Computed values

formula & space group & system & method & result \\
\hline
Ga7As4Sb3 & Cm, #8 & neutral missing Ga atom (site 3 of 7), 28 atoms/cell & DFT-HSE06 & theoretical widest gap near the Fermi level 0.308 eV; theoretical gap between filled and empty levels 0.000 eV \\
YMnPdSi2 & I-4m2, #119 & (100) slab, thickness t = 6.0 Å & DFT-HSE06 & density of states within about 0.2 eV of the Fermi level 0.388 states/eV per atom; spin polarisation near the Fermi level -0.20 %; largest spin moment on one atom 4.170 μB \\
YSc2N3 & P2_1/m, #11 & - & HISS & theoretical band gap 1.51 eV \\
Ru11Rh3 & P3m1, #156 & - & DFT-PBEsol & density of states within about 0.4 eV of the Fermi level 0.928 states/eV per atom; shear modulus (Hill average) 179.7 GPa; Young's modulus (Hill average) 457.2 GPa; elastic constant C11 586.6 GPa; elastic constant C12 205.9 GPa; elastic constant C13 194.5 GPa \\